DFT results

gaseous TiH(OEt)3; PBE0-D3(BJ); molecular dipole moment: 3.08 D; HOMO level: -7.66 eV; calculated HOMO/LUMO gap, ΔE$_{H}$-L: 7.00 eV; ZPE correction to the electronic energy: 571.1 kJ mol⁻¹; absolute entropy at 298 K (standard state): 521 J/(mol K); harmonic wavenumber of the strongest infrared band: 1187 cm-1
theta-Al$_{2}$O$_{3}$ (100) slab model (space group C2/m, 5 cation layers, no substrate), indices defined for lattice constants 11.8, 2.9, 5.6 Å, nothing adsorbed; one-shot HSE06 on r2SCAN+rVV10 orbitals and geometries (remark: not checked against measurements; the k-mesh can miss a band edge); E$_{vac}$ − E$_{CBM}$(bulk) at the surface with the higher vacuum level: 3.93 eV; E$_{ea}$ relative to the bulk conduction-band edge (face with the lower vacuum energy): 1.31 eV
Ta-substituted RhAl(110) (one Al replaced in the terminating Al/Rh plane); BEEF-vdW on rescaled rev-vdW-DF2 geometries (remark: the same calculation in rev-vdW-DF2 missed its lab check on pure metals); substitution energy of Ta for Al relative to bulk Ta and bulk Al: 1.46 eV; energy of segregation from the corresponding site 4.3 Å deep to this site (negative if favorable): -0.11 eV
SiH2OC(CH3)(CHC(CH3)(O)) adsorbed on Ni/Si-terminated NiSi(010) (axes b < a < c); r2SCAN+rVV10//rev-vdW-DF2 (remark: the same calculation in rev-vdW-DF2 missed its lab check; some starts fell apart, so it may be short-lived); reaction energy of formation from gaseous CH$_{4}$, H$_{2}$O, SiH$_{4}$ and H$_{2}$: 1.97 eV